With r2SCAN, we obtain for a randomly mixed alloy of Ti₀.₅Hf₀.₅CuSn (P6₃mc) an enthalpy of mixing of 3.5 meV/atom, an enthalpic interaction parameter of 0.042 eV per shared site, a spin magnetisation per atom of 0.00 μB per atom, a crystallographic density D_x of 9.25 g/cc and a V/V_Vegard − 1 of 0.7 %.
With r²SCAN+rVV10, we obtain for a randomly mixed alloy of In₀.₇₅Ga₀.₂₅Se (P6₃/mmc) an enthalpy of mixing of 9.8 meV/atom, an enthalpic interaction parameter of 0.104 eV per shared site, a crystallographic density D_x of 5.35 g/cc and a V/V_Vegard − 1 of 0.2 %.
With r2SCAN, we obtain for a randomly mixed alloy of La₀.₇₅Y₀.₂₅VO₄ (I4₁/amd) an enthalpy of mixing of 6.6 meV/atom, an enthalpic interaction parameter of 0.211 eV per shared site, a crystallographic density D_x of 4.54 g/cc and a V/V_Vegard − 1 of 0.1 %.
Calculations on a randomly mixed alloy of Sr₄Ir₀.₇₅Rh₀.₂₅O₆ (R3̄c) with r2SCAN yield an enthalpy of mixing of -4.6 meV/atom, an enthalpic interaction parameter of -0.273 eV per shared site, a spin magnetisation per atom of 0.09 μB per atom, a crystallographic density D_x of 6.29 g/cc and a V/V_Vegard − 1 of 0.0 %.
Calculations on a random alloy of Mg0.375Cu0.625WO4 (P2/c) with r2SCAN (remark: The cell didn't keep the structure that is given, since it was strained by 5%, so its values are those of a distorted form) yield an enthalpy of mixing of 7.5 meV/atom, an enthalpic interaction parameter of 0.193 eV per shared site, a spin magnetisation per atom of 0.00 μB per atom, a crystallographic density D_x of 7.48 g/cc and a V/V_Vegard − 1 of -0.5 %.
With r2SCAN, we obtain for a randomly mixed alloy of Mn₀.₇₅Ti₀.₂₅B (Pnma) an enthalpy of mixing of 43.2 meV/atom, an enthalpic interaction parameter of 0.461 eV per shared site, a spin magnetisation per atom of 0.70 μB per atom, a crystallographic density D_x of 6.01 g/cc and a V/V_Vegard − 1 of -0.3 %.
With r2SCAN, we obtain for a randomly mixed alloy of CdGe₀.₈₇₅Si₀.₁₂₅P₂ (I4̄2d) an enthalpy of mixing of 0.5 meV/atom, an enthalpic interaction parameter of 0.018 eV per shared site, a crystallographic density D_x of 4.49 g/cc and a V/V_Vegard − 1 of 0.0 %.
Calculations on a randomly mixed alloy of Hf₀.₅Zn₀.₅Rh (Pm3̄m) with r2SCAN yield an enthalpy of mixing of -167.9 meV/atom, an enthalpic interaction parameter of -1.343 eV per shared site, a crystallographic density D_x of 12.28 g/cc and a V/V_Vegard − 1 of 0.2 %.
With r²SCAN+rVV10, we obtain for a random alloy of CuGaTe0.208S1.792 (I-42d) an enthalpy of mixing of 22.1 meV/atom, an enthalpic interaction parameter of 0.473 eV per shared site, a crystallographic density D_x of 4.71 g/cc and a V/V_Vegard − 1 of 0.0 %.
With r²SCAN+rVV10, we obtain for a randomly mixed alloy of Ge₀.₃₇₅Sn₀.₆₂₅S (Pnma) an enthalpy of mixing of 6.1 meV/atom, an enthalpic interaction parameter of 0.052 eV per shared site, a crystallographic density D_x of 4.75 g/cc and a V/V_Vegard − 1 of 0.6 %.
Calculations on a randomly mixed alloy of Hg₀.₇₃₃V₀.₂₆₇Se (F4̄3m) with r²SCAN+rVV10 yield an enthalpy of mixing of 8.7 meV/atom, an enthalpic interaction parameter of 0.089 eV per shared site, a spin magnetisation per atom of 0.38 μB per atom, a crystallographic density D_x of 7.18 g/cc and a V/V_Vegard − 1 of 0.7 %.
Calculations on a randomly mixed alloy of GdYTi₂O₇ (Fd3̄m) with r2SCAN yield an enthalpy of mixing of 0.1 meV/atom, an enthalpic interaction parameter of 0.002 eV per shared site, a spin magnetisation per atom of 0.00 μB per atom, a crystallographic density D_x of 5.79 g/cc and a V/V_Vegard − 1 of 0.0 %.